compound; case; functional; remark; activation energy from the adsorbed state [eV]; energy of the transition state with respect to the infinitely separated reactants [eV]; reverse activation energy [eV]
(101)-oriented α-cristobalite SiO2 with 4.9 single surface silanol groups per square nanometer; "etch step (*O)2(*S)SiF + H2O(g) → (*O)2SiF(OH) + *SH (H2O breaking the Si-S back bond; S in place of one of the site's O neighbours), lateral cell size: 1.63 nm²"; RPBE//r2SCAN+rVV10; r2SCAN+rVV10 missed its lab check on barriers; 1.96; 1.67; 0.60